monoclinic HfO2 in P21/c, Sc on Hf's site next to Ta on Hf's site, charge 0, atom: Sc with 7 O at 2.05 to 2.30 Å, part of the defect | r2SCAN ΔSCF (remark: such values missed their lab check, which had only other elements) | core-level Sc 2p binding-energy shift (relative to Sc on Hf's site at charge -1): 0.31 eV | initial-state part of the Sc 2p shift (relative to Sc on Hf's site at charge -1): 0.33 eV | final-state (screening) part of the Sc 2p shift (relative to Sc on Hf's site at charge -1): -0.02 eV
ordered Hf0.5Zr0.5O2 in Pc, #7, N_O–Sc_Hf center, polar orthorhombic phase, Hf and Zr in alternate (001) planes, charge 0, on the O site with 2 Hf at 2.04 to 2.13 Å and 1 Zr at 2.17 Å, atom: Sc with 6 O at 2.02 to 2.26 Å and 1 N at 2.21 Å, part of the defect | HSE06 ΔSCF on r2SCAN geometries (remark: such values missed their lab check, which had only other elements) | core-level Sc 2p binding-energy shift (relative to Sc on Hf's site at charge -1): -0.46 eV